Computed values

Sn₂SiSe₃S [Cc] | GGA-PBEsol | mean electron mass 0.33 m_e
CaSnCl₆ [P312] | r²SCAN | energy of formation -1.7 eV/atom
NbMo₂S₃Se₃ [P3m1] | PET-OMat-S (machine-learned potential) (remark: doubtful: it includes the strain energy of another functional's geometry) | energy of formation -0.8 eV/atom
In₅AlN₆ [Pm] | HSE | mean distance from the N site to its 4 nearest neighbours 2.118 Å